Calculated properties

Crystal	Symmetry	Case	Method	Remark	Result
C6H12N2O4Sn	C2/c	-	rVV10	-	computed direct band gap 3.668 eV
intermetallic Mg3RuPd2Pb3	P-62m	-	HSE06	-	density of states within about 0.2 eV of the Fermi energy 0.365 states/eV per atom
intermetallic Hg7Al	Fm-3m	-	HSE06	-	formation enthalpy 0.10 eV per atom
hafnium tantalum vanadium germanide HfTaV2Ge2	P4mm	-	MS-B86bl	-	V/N 15.7 Å3/atom
magnesium cadmium mercury selenide Mg3Cd2HgSe6	P3m1	-	PBEsol	-	incompressibility 50 GPa
iron boride FeB	P-6m2	-	PBEsol	-	density of states within about 0.2 eV of the Fermi energy 0.433 states/eV per atom; average Fermi velocity 3.684 10⁵ m/s
platinum lead germanide Pt10PbGe	Pmmm	fixed Pt10SnPb cell	r²SCAN	-	mean NN distance 2.782 Å; average Ge-site bond length (12 nearest neighbors) 2.779 Å
intermetallic Fe4PtNi	P6/mmm	under biaxial strain of -1% in the (0001) plane	LDA	-	total magnetic moment per atom 1.31 μB/atom
intermetallic Nb7Ir	R-3m	-	LDA	-	density of states within about 0.4 eV of the Fermi energy 0.851 states/eV per atom
intermetallic ScRh2Ga4	R-3m	-	MACE-MPA-0 (machine-learned potential)	without LO-TO splitting	ω_max(Γ) 248 cm^-1
Nb4W2PtCu	R-3m	-	PBEsol	-	lowest zone-center optical phonon frequency (negative if imaginary) 62.80 cm^-1
CO2	Pa-3	at 4 GPa	rVV10	-	computed direct band gap 6.815 eV
In5AlP5Sb	P3m1	-	r²SCAN	-	a-axis length 4.193 Å; c 20.67 Å; volumetric mass density 4.631 g cm⁻³; mean NN distance 2.531 Å
tin platinum telluride SnPt3Te8	P-3m1	-	rev-vdW-DF2	-	formation enthalpy -0.32 eV per atom
Ni3Cu2Zn3	Immm	-	SevenNet-l3i5 (machine-learned potential)	-	formation enthalpy -0.18 eV per atom
Cs2TiF2Br2Cl2	Fmmm	-	PET-MAD-S 1.6 (machine-learned potential)	without LO-TO splitting	ω_max(Γ) 648 cm^-1